(111)-oriented TiN with one NH on every N site of the next growth layer by RPBE ΔSCF on r2SCAN+rVV10 geometries (remark: its lab check passed, but had no case like this; an idealized termination) -> core-level N 1s binding energy (interior line, in the bulk, from the Fermi level, calibrated to one measured line) 397.22 eV
BN (space group F-43m), vacancy of B next to a vacancy of N, charge +1, spin 1/2, about Cs symmetry, nucleus: N with 4 B at 1.56 to 1.59 Å, 2.45 Å from the atom with the most spin by HSE06 -> net p spin on the atom (in its PAW sphere) 0.028 electrons
Ga at the Σ5 (310)[001] symmetric tilt grain boundary in fcc Cu, one solute atom per 0.81 nm² by r2SCAN (remark: not checked against measurements) -> free-surface segregation energy from a substitutional site in bulk Cu (negative if bound) (solute at its most stable site on either fracture surface) -0.49 eV
the gas-phase dissociative ionization e⁻ + SiH2(tBu) → SiH(tBu)⁺ + H + 2 e⁻ by ωB97M-V//ωB97X-D3(BJ) (remark: not checked against measurements) -> thermochemical threshold energy at 0 K 10.55 eV
the Σ11 (77-1)/(-5-57)[1-10] asymmetric tilt grain boundary in fcc Rh by r2SCAN (remark: this method missed its lab check) -> grain boundary energy 1.277 J/m², excess volume per area 0.26 Å
phosphosilicate glass with one P to eight Si (modelled as Si32P4O74), one Kr atom, at one cell's bottleneck, centred 2.84 Å from the nearest atom of the undisturbed glass, closest contact Kr to O 3.00 Å, at the transition state by r2SCAN+rVV10 (remark: the glass is a bond-switching model; bonds of the glass change; the gas only turns or shifts at the saddle; counted from a lower form of the glass) -> Bader charge of Kr 0.02 e, largest displacement of an atom of the glass 1.59 Å, strain energy of the glass 1.26 eV
the reaction CH3OH* → CH2OH* + H* on Ru(10-15) precovered with 1.8 PhEt per nm², 1.69 nm² cell, PhEt: ethylbenzene by r2SCAN+rVV10//rev-vdW-DF2 (remark: not checked against measurements) -> reaction energy (each species adsorbed separately) -0.37 eV
non-crystalline InGaZnO₄, In atom (neighbours O at 2.10, 2.17, 2.19, 2.21, 2.25 and 2.34 Å; nearest metal Ga at 2.97 Å; 4.35 Å from the defect) at an O vacancy (charge +1; the missing O was bonded to 1 Ga and 2 Zn; nearest metals Ga at 1.7 Å, Zn at 2.1 Å, Zn at 2.4 Å, Ga at 3.2 Å and Ga at 3.4 Å) by r2SCAN (remark: a learned potential made the glass; it may ionize in a larger cell; this form is never the stable one in HSE06) -> net s spin on the atom (in its PAW sphere) 0.002 electrons, net p spin on the atom (in its PAW sphere) 0.000 electrons, net d spin on the atom (in its PAW sphere) 0.000 electrons
bond scission of adsorbed H₂O that gives OH* and H* on iridium (111) by r2SCAN+rVV10//rev-vdW-DF2 (remark: not checked against measurements) -> reaction energy (each species adsorbed separately) 0.18 eV
orthorhombic trizirconium tetranitride by rev-vdW-DF2 (remark: not checked against measurements) -> harmonic enthalpy of formation at 298 K (from solid Zr and N2 gas at 1 bar) -1.719 eV/atom
the aqueous cleavage of the Ge-Ge bond of Ge(GeH3)F2-GeH3 (a cluster model of germanium) by OH⁻, 3 further explicit waters, etchant at 1 mol/L, associative path by ωB97M-V/SMD//B3LYP-D4 (remark: this method missed its lab check; no saddle was found, so a constrained structure stands in for it) -> electronic energy of the first transition state relative to the separated reactants (Ge-O forms) -29.7 kJ/mol, electronic energy of the second transition state relative to the separated reactants (Ge-Ge breaks) -14.2 kJ/mol
gaseous SbCl2(SH)⁻, doublet, anion of: dichloro(sulfanyl)antimony by ωB97X-D3(BJ) -> zero-point energy 0.304 eV, lowest harmonic wavenumber 58 cm-1, highest harmonic wavenumber 2752 cm-1
substitutional Co on the Ni site at the Σ3 (111)[1-10] symmetric tilt grain boundary of CsCl-type NiAl, one solute atom per 0.57 nm² by RPBE (remark: not checked against measurements) -> Rice-Wang change in the work of separation per solute atom (negative if embrittling) (solute at its most stable site on either fracture surface) -0.03 eV
the 180° domain wall on (010) in polar orthorhombic (Pca21) Zr0.75Hf0.25O2, with the tetragonal pattern reversed and the polar layers in register, which is locally Pbca, cations ordered with one Hf in each 12-atom cell by r2SCAN (remark: not checked against measurements) -> wall energy -14.9 mJ/m², barrier for the whole wall to move one step (with oxygen crossing the cation plane) 217.5 mJ/m², change in polarization across the wall (with oxygen crossing the cation plane) 136.4 μC/cm²
gas-phase dissociative ionization e⁻ + PCl2(NEtMe) → PCl2 + NEtMe⁺ (rearranged) + 2 e⁻ by PBE0-D3(BJ)//ωB97X-D3(BJ) (remark: not checked against measurements) -> thermochemical threshold energy at 0 K 8.21 eV
SrTiO₃ (perovskite, 8 f.u.) with 1 Sc-for-Ti and 1 Ta-for-Ti substitutions, lowest arrangement found, stress-free, space group P1 by r2SCAN+rVV10 (remark: not checked against measurements; functionals give different space groups) -> share of O in the valence band edge 0.97, share of Ti in the conduction band edge 0.81, share of Ta in the conduction band edge 0.13